Calculations on monoclinic Ca2 Mg1 N2 in No. 12 ((001) biaxial strain, ε = +0.5%) with MACE-MPA-0 (machine-learned potential) yield a volume of 17.5 Å3/atom.

With HSE06, we obtain for β″-MgAl$_{3}$ a volume of 17.6 Å3/atom.

With r²SCAN, we obtain for rhombohedral Co1 Ru1 Si3 V1 in No. 160 (P = 6 GPa) a volume of 13.6 Å3/atom.

With LDA+U, we obtain for rhombohedral Mg1 O2 Zn1 in No. 166 a volume of 8.9 Å3/atom.

Calculations on monoclinic Au2 Cs1 Rb1 Se4 Te2 in No. 5 with r²SCAN yield a volume of 34.3 Å3/atom.

Calculations on orthorhombic As4 Ga4 In1 P1 in No. 44 with r²SCAN yield a volume of 23.3 Å3/atom.

Calculations on trigonal Ag2 Co1 In1 Pd1 in No. 156 ((0001) biaxial strain, ε = +0.8%) with r2SCAN+rVV10 yield a volume of 18.1 Å3/atom.

Calculations on In5NP3As in Imm2 (-3% uniaxial strain along [100]) with HISS+SOC yield a volume of 22.9 Å3/atom.